Computed values

Formula, Space group, Theory, Result
tetragonal InZn2Zr, "P4/mmm, No. 123", DFT (r2SCAN), average volume per atom 18.1 Å3/atom
orthorhombic NbAg3Te2Se2, "Cmm2, No. 35", r2SCAN+rVV10, crystallographic density D_x 5.71 g/cc; ΔE vs. competing phases 75 meV atom⁻¹; cohesive energy per atom 3.68 eV/atom